Calculations on cubic CsRbPtI₆ in F-43m, cubic (-2.4% biaxial strain in the (111) plane, other dimensions held) with r2SCAN yield an energy relative to the unstrained cell of 4.936 meV/atom and a mean in-plane stress, positive in tension of -0.833 GPa.
With PET-OMat-S (machine-learned potential), we obtain for Fe4MnNi2 in R-3m a lowest optical phonon at the zone centre (negative if imaginary) of 130.0 cm⁻¹.
With revPBE, we obtain for nickeline (nickel arsenide) (started as P63/mmc) (remark: doubtful) a mean Fermi velocity of 4.969 10⁵ m/s.
With mBJ, we obtain for ZnSiN2 in P3m1 (+1.5% shear strain between [11-20] and [1-100]) a calculated band gap of 1.17 eV.
With PBE, we obtain for a sheet of PTeAsSe₂ (+3% uniaxial strain in its plane, at right angles to a shortest lattice vector) an energy relative to the unstrained cell of 1.450 meV/atom and a uniaxial stress, positive in tension of 0.429 N/m.
Calculations on CoRuNi in P3m1 with MACE-MPA-0 (machine-learned potential) yield a bulk modulus of 228 GPa.
With PBE, we obtain for tetragonal AgCuAl₄ in P4/mmm, tetragonal a density of states within about 0.2 eV of the Fermi level of 0.306 states/eV per atom.
With r2SCAN, we obtain for trigonal lithium gallate in P3m1, trigonal (remark: doubtful: it includes the strain energy of another functional's geometry) a formation energy of -2.05 eV/atom.